First-principles data

Crystal, Symmetry, Case, Functional, Remark, Result
famatinite Cu3SbS4, I-42m, "N substituting for S, 6.25% N", HSE, -, electronic density of states near the Fermi level (within about 0.4 eV) 0.247 states/eV per atom
Ta2V3W, R-3m, -, r²SCAN, "doubtful: the average over energy may be far from the value at the Fermi level itself, and can even change the other way", electronic density of states near the Fermi level (within about 0.4 eV) 0.699 states/eV per atom
tetragonal Y₂Pd₆B, #123, -, rMS-RPBEl, -, electronic density of states near the Fermi level (within about 0.4 eV) 0.368 states/eV per atom
monoclinic Sc₄SnSbTe₂, #10, "bromine on the tellurium site (BrTe) (site 1 of 2), x_Br = 25%", HSE, -, electronic density of states near the Fermi level (within about 0.4 eV) 0.360 states/eV per atom
rhombohedral CoPd₅, #155, "nickel on the cobalt site (NiCo), site fraction 1/4", r²SCAN, -, electronic density of states near the Fermi level (within about 0.4 eV) 1.120 states/eV per atom; spin polarisation near the Fermi level -41.70 %; net magnetic moment of the simulation cell (spin only) 13.88 Bohr magnetons; max. atomic spin moment ms 2.357 Bohr magnetons
tetragonal Au₂AgIn₂Sn, #115, "neutral tin on the silver site (SnAg), 24 atoms per supercell", GGA-PBEsol, doubtful, electronic density of states near the Fermi level (within about 0.4 eV) 0.323 states/eV per atom
Ni3Cu2Al, P-3, "neutral H interstitial, 36-atom cell", optB88-vdW, -, electronic density of states near the Fermi level (within about 0.4 eV) 0.776 states/eV per atom
tetragonal LaScPd₂, #123, -, optPBE-vdW, -, electronic density of states near the Fermi level (within about 0.4 eV) 0.886 states/eV per atom
triclinic Cu₂C₃S₃, #2, -, HISS, -, electronic density of states near the Fermi level (within about 0.4 eV) 0.104 states/eV per atom
orthorhombic Mg₂La₃Cd, #38, -, BLYP, -, electronic density of states near the Fermi level (within about 0.4 eV) 1.041 states/eV per atom
cubic TbNi₄Au, #216, "neutral gold on the nickel site (AuNi), 24 atoms per supercell", GGA-PBEsol, -, electronic density of states near the Fermi level (within about 0.4 eV) 1.906 states/eV per atom; spin polarisation near the Fermi level -65.87 %; net magnetic moment of the simulation cell (spin only) 27.63 Bohr magnetons; max. atomic spin moment ms 6.034 Bohr magnetons
cubic NbO, #221, "erbium on the niobium site (ErNb), site fraction 1/12", GGA-PBEsol, doubtful, electronic density of states near the Fermi level (within about 0.4 eV) 0.575 states/eV per atom; spin polarisation near the Fermi level -42.64 %